Computed values

Mg2SSe (P-4m2)
functional: AM05
formation enthalpy: -1.31 eV per atom

TiLi4O4 (#63), ε = +1% along [001], all other strain components zero
functional: DFT (PBE)
energy difference ΔE with respect to the unstrained lattice: 0.427 meV atom⁻¹
σ_uniaxial (tensile > 0): 1.484 GPa